Calculated properties

IrAl3(11-20) (space group P63/mmc); r2SCAN; molecular CO adsorption energy (DFT, r2SCAN): -1.36 eV
Hf9W4B(10-10) (space group P63/mmc); r2SCAN; molecular CO adsorption energy (DFT, r2SCAN): -3.79 eV